formula & case & theory & result \\
\hline
gas-phase abstraction Al(CH3CH(CH3)O)(CH3)2 + OH → Al(CH3CH(CH3)O)(CH2)(CH3) + H2O & - & ωB97X-D3(BJ) & length of the reacting C–H bond in the first reactant 1.10 angstrom; Mayer's bond order for the reacting carbon-hydrogen bond in the first-listed reactant 0.93; Hirshfeld stockholder charge of the first reactant's aluminum atom 0.61 e; q(C) at the reaction center of reactant 1 (Hirshfeld) -0.31 e \\
gas-phase abstraction from In(CH₃)₃ by atomic hydrogen to form In(CH₂)(CH₃)₂ and H₂ & - & ωB97X-D3(BJ) & length of the reacting C–H bond in the first reactant 1.10 angstrom; Mayer's bond order for the reacting carbon-hydrogen bond in the first-listed reactant 0.95; Hirshfeld stockholder charge of the first reactant's indium atom 0.60 e; q(C) at the reaction center of reactant 1 (Hirshfeld) -0.31 e \\
saddle point for the gas-phase Si(OCH₃)₄ + H → Si(OCH₂)(OCH₃)₃ + H₂ abstraction reaction & S = 1/2 pathway & ωB97X-D3(BJ) & r_C–H (breaking bond) 1.34 angstrom; Mayer bond order (MBO) of the C–H bond being broken 0.51; H–H bond-forming distance 0.97 angstrom; Mayer bond index of the incipient H–H bond 0.49 \\
reactant complex of the gas-phase abstraction Rh(acac)(cod) + OH → Rh(CH3C(O)CHC(CH2)O)(cod) + H2O & doublet; acac: acetylacetonate, cod: 1,5-cyclooctadiene & ωB97X-D3(BJ) & C–H separation for the bond that undergoes scission in the reaction 1.10 angstrom; Mayer bond order of the C–H bond broken in the reaction 0.95; r_O–H (bond formed during the reaction) 4.41 angstrom; MBO(O–H) for the bond formed during the reaction 0.00 \\